Calculations on orthorhombic MgCdHgS3 (010) [Imm2] (6.2-Å-thick slab) with r²SCAN yield a surface energy of 0.5 J/m2.
With optPBE-vdW, we obtain for monoclinic Ga2AlBAs4 (010) [Cm] (3.8-Å-thick slab) (remark: doubtful: it includes the strain energy of another functional's geometry) a surface energy of 0.6 J/m2.